PET-MAD-S 1.6 (machine-learned potential) run on 1T-PtTe₂, substitutional gallium impurity at the platinum site (GaPt), 1 in 9 finished: substitution energy = 0.76 eV
DFT-r2SCAN run on tetragonal Ca₃Cu₄Ga₄ (space group I-42m, no. 121), substitutional cadmium impurity at the gallium site (CdGa), 1 in 12 finished: lattice constant a = 7.517 Å, lattice constant c = 7.481 Å, mean distance from the doped site to its 4 nearest neighbours = 2.647 Å, change in volume per atom = 1.235 %
DFT-PBEsol run on tetragonal CaIn₂Ir₄Sn₄ (001) (space group I-42m, no. 121), 14.5 Å film finished: work function = 4.69 eV
PET-MAD-S 1.6 (machine-learned potential) run on triclinic Pb₄S₂SeTe (space group P-1, no. 2), substitutional arsenic impurity at the tellurium site (AsTe), 1 in 4 finished: substitution energy = 0.82 eV
vdW-DF2 run on tetragonal Sr₃PbTe₄ (110) (space group P4/mmm, no. 123), 16.4 Å film finished: ionization energy = 4.87 eV
AM05 run on FePt₂Ni₈, slab model of the (100) surface, about 12 Å thick (on the ordered crystal's own axes) finished: work function = 4.54 eV
DFT (LDA) run on trigonal HgBr₂ (space group P-3m1, no. 164), freestanding sheet, 3 layers finished: electron affinity = 5.46 eV
DFT-PBEsol run on Sc3Se (space group Pnma), neutral Se vacancy, 32-atom cell, Se-rich finished: formation energy = 4.34 eV
DFT (LDA) run on 1T-TiSe₂, substitutional yttrium impurity at the titanium site (YTi), 1 in 9 finished: density of states within about 0.4 eV of the Fermi level = 0.302 states/eV per atom
DFT-PBEsol run on TaGe (space group P213), As substituting for Ge, 1 in 16 finished: substitution energy = -0.40 eV
DFT-PBEsol run on triclinic KCl₂ (space group P-1, no. 2) (remark: doubtful) finished: electron effective mass = 1.18 electron masses
DFT (LDA) run on tetragonal Sr₂SnSb₂ (100) (space group P4/mbm, no. 127), 12.3 Å film (remark: doubtful) finished: density of states within about 0.2 eV of the Fermi level = 0.269 states/eV per atom
DFT-HSE06 run on cubic ScAu₂Zn (110) (space group Fm-3m, no. 225), 4.6 Å film (remark: doubtful) finished: work function = 4.09 eV
DFT-PBEsol run on orthorhombic RbUAuSe₃ (110) (space group Cmcm, no. 63), 7.9 Å film finished: density of states within about 0.2 eV of the Fermi level = 0.947 states/eV per atom, spin polarisation near the Fermi level = 100 %, largest spin moment on one atom = 1.865 μB
DFT-HSE06 run on trigonal LaCu₂InO₄ (11-20) (space group P-3m1, no. 164), 5.4 Å film finished: ionization energy = 4.81 eV
rev-vdW-DF2 run on Zn2WMoN4 (space group P-6m2) (remark: doubtful: the gap is so narrow that the bands may be inverted) finished: electron effective mass = 0.48 electron masses
DFT-HSE06 run on orthorhombic Ti₂PtPd (space group Cmmm, no. 65), neutral missing titanium atom (VTi), 32-atom cell finished: density of states within about 0.4 eV of the Fermi level = 0.793 states/eV per atom
DD-PBE0 run on CaO finished: computed widest gap near the Fermi level = 6.391 eV, computed gap between filled and empty levels = 6.391 eV; vs experimental value: band gap 7.09 eV (rock-salt)
PET-OMat-S (machine-learned potential) run on hexagonal La₂Zn₃Al₆ (space group P-62m, no. 189) finished: shear modulus (Hill average) = 48.95 GPa, Young's modulus (Hill average) = 119.2 GPa, elastic constant C11 = 142.3 GPa, elastic constant C12 = 34.80 GPa, elastic constant C13 = 39.30 GPa, elastic constant C33 = 121.4 GPa
r2SCAN+rVV10 run on rhombohedral AgP₂BiSe₆ (space group R-3, no. 148) finished: electron effective mass = 0.25 electron masses
DFT-r2SCAN run on trigonal TiTaW₂ (space group P-3m1, no. 164), neutral titanium-on-tungsten antisite (TiW) (next to 4 Ta, 3 Ti and 1 W), 36-atom cell finished: mean outward shift of the defect site's first shell of neighbours = 0.033 Å, largest shift of a host atom = 0.042 Å
vdW-DF2 run on tetragonal Si₃C₂Ge (space group P-4m2, no. 115), neutral interstitial fluorine (Fᵢ), 48-atom cell, from the pure elements (remark: doubtful: it includes the strain energy of another functional's geometry) finished: formation energy = -1.55 eV
DFT-PBEsol run on monoclinic GdTaO₄ (space group P2/c, no. 13), substitutional niobium impurity at the tantalum site (NbTa), 1 in 4 finished: substitution energy = 0.55 eV
rVV10 run on monoclinic MnNiS₄ (space group C2/m, no. 12) (remark: without LO-TO splitting) finished: highest zone-center phonon = 330 cm⁻¹
DFT-r2SCAN run on monoclinic Ba₂ScP₂ (space group C2/c, no. 15) finished: density of states within about 0.4 eV of the Fermi level = 0.594 states/eV per atom
DFT-r2SCAN run on tetragonal PdAg₄Zn₅ (101) (space group P4/mmm, no. 123), 6.0 Å film finished: mean distance to the nearest neighbour = 2.620 Å, distance between the film's outermost nuclei = 5.599 Å, shortest distance between two atoms = 2.489 Å
DFT (LDA) run on Ca2Zn3Ge (space group Pmc21), (010) surface, 7.7 Å film finished: work function = 2.27 eV
SevenNet-0+D3(BJ) (machine-learned potential) run on monoclinic Al₂Se₂S₃ (space group C2/m, no. 12) finished: volume = 22.4 Å³ per atom
DFT-PBEsol run on orthorhombic In₂Sn₅ (100) (space group Immm, no. 71), 8.5 Å film finished: surface energy = 0.45 J/m²
r2SCAN+rVV10 run on trigonal Ge₂BiInTe₅ (space group P3m1, no. 156), substitutional silicon impurity at the indium site (SiIn), 1 in 4 finished: density of states within about 0.4 eV of the Fermi level = 0.221 states/eV per atom
r2SCAN+D3(BJ) run on monoclinic TiS₂I₂ (space group C2/m, no. 12), freestanding sheet, 1 layer finished: electron affinity = 5.05 eV
EAM (force field) run on trigonal Co₄PdNi (11-20) (space group P3m1, no. 156), 3.8 Å film finished: surface energy = 2.09 J/m²